Simulation summary

## ordered Cd0.25Zn0.75Te (space group P-43m, no. 215)
GGA-PBEsol results
average volume per atom: 29.5 Å³ per atom

## ReTaSe4, 2D sheet
r²SCAN results
electron affinity: 4.10 eV

## ordered Hf0.75Zr0.25O2 (space group Amm2, no. 38), -0.8% axial strain in the [100] direction
HSE06@PBE results
theoretical direct band gap: 6.465 eV

## ZrTa3Si4 (space group Pmm2)
PET-OMAD-S (machine-learned potential) results
average volume per atom: 16.2 Å³ per atom

## Zn2Cd3MgO6 (space group Cm, no. 8)
GGA-PBE results
average volume per atom: 14.4 Å³ per atom

## Ta3WS7Se (space group P3m1, no. 156)
GGA-PBE results
remark: doubtful
density of states N(E) averaged over approximately EF ± 0.4 eV: 0.474 states/eV per atom

## ordered Cd0.5Hg0.5Se0.5Te0.5 (space group P3m1, no. 156), under biaxial strain of -2% in the (0001) plane
r²SCAN results
strain-induced change in total energy: 6.106 meV/atom
mean biaxial stress (tension positive): -1.535 GPa

## Sn3S5Se (space group P3m1, no. 156)
PBE+D3(BJ) results
calculated density: 4.773 g/cc
mean nearest-neighbor separation: 2.602 angstrom
cell parameter a: 3.696 angstrom
Sn-site bond length averaged over the 6 nearest neighbours: 2.607 angstrom